Calculated properties

Calculations on Co2ScK3O6 [No. 58] with PBE+U yield an a-axis lattice constant of 6.914 Å, a lattice parameter b of 10.09 Å and a unit-cell parameter c of 5.975 Å.

With mBEEF, we obtain for CuPdLa2O6 [No. 148] ((0001)-plane biaxial strain: +3%, cell clamped out of plane) a DOS within ~0.2 eV of E_F of 0.510 states/eV per atom, a total energy per atom referenced to zero strain of 22.74 meV atom⁻¹ and an average in-plane stress (σ_xx + σ_yy)/2 (tensile > 0) of 9.994 GPa.

With SCAN+rVV10, we obtain for In2Pt [No. 140] (lattice parameters set to RhIn2 values) a DOS within ~0.4 eV of E_F of 0.433 states/eV per atom.

Calculations on Ni5CoS8 [No. 216] (+0.8% uniaxial deformation along [110]) with r2SCAN meta-GGA yield a density of 4.927 g/cm³, an average distance from each atom to its closest neighbor of 2.178 Å, a smallest first-neighbour distance of sulfur of 2.127 Å, a d_max from S to its first coordination shell of 2.284 Å and a mean lateral strain ε_lat of -0.244 %.

With WC, we obtain for Ni7W6 [No. 166] a DOS within ~0.4 eV of E_F of 1.079 states/eV per atom.

Calculations on Hf2TiMoO8 [C2/m] with DFT (PBEsol) yield a DOS within ~0.4 eV of E_F of 0.276 states/eV per atom, an electron spin polarization in an energy window around E_F of 87.44 % and a highest spin moment of any atom of 1.529 μ_B.

Calculations on Zr2N2Te [No. 71] with SCAN+rVV10 (remark: doubtful: it includes the strain energy of another functional's geometry) yield a ΔH_f of -1.67 eV/atom.

With SevenNet-l3i5 (machine-learned potential), we obtain for Ni7PdPtRu3 [No. 47] a wavenumber of the lowest-lying optical phonon at the Brillouin zone centre (negative if imaginary) of 79.61 cm⁻¹.

Calculations on silver (Ag) [No. 229] (under uniaxial strain of +3.6% in the [001] direction, other dimensions fixed) with r2SCAN meta-GGA yield an average distance from each atom to its closest neighbor of 2.864 Å, a smallest first-neighbour distance of silver of 2.864 Å and a d_max from Ag to its first coordination shell of 2.864 Å.

Calculations on FeSnPb2O6 [R-3] (R-3 order with 100% unlike pairs) with rVV10 yield a DOS within ~0.4 eV of E_F of 0.365 states/eV per atom, an electron spin polarization in an energy window around E_F of -96.15 % and a highest spin moment of any atom of 1.619 μ_B.

Calculations on NiPtCo2Si4 [No. 38] with r2SCAN meta-GGA yield an a-axis lattice constant of 3.362 Å, a lattice parameter b of 5.920 Å, a unit-cell parameter c of 9.618 Å, a density of 8.396 g/cm³ and an average distance from each atom to its closest neighbor of 2.341 Å.

With MACE-MPA-0 (machine-learned potential), we obtain for NiPd4Ru4 [No. 139] an elastic stiffness coefficient c44 of 125.3 GPa, a polycrystalline Poisson's ratio ν (Hill average) of 0.289, a polycrystalline P-wave velocity of 5.285 km/s, a transverse wave speed c_T in a polycrystalline solid of 2.880 km/s and an elastic-constant Debye temperature T_D of 394.0 K.